DFT results

Ti₃LiC₂ [P6₃/mmc] / r2SCAN / largest atomic magnetic moment 0.27 Bohr magnetons / Js 0.00 T / magnitude of the spin polarisation of the Fermi-level density of states 0.0 % / energy of the lowest non-ferromagnetic order relative to the ferromagnetic state -10 meV per magnetic atom
IrMnZr₂Si₂ [Pmn2₁] / r2SCAN / largest atomic magnetic moment 3.20 Bohr magnetons / Js 0.00 T / magnitude of the spin polarisation of the Fermi-level density of states 0.0 % / energy of the lowest non-ferromagnetic order relative to the ferromagnetic state -88 meV per magnetic atom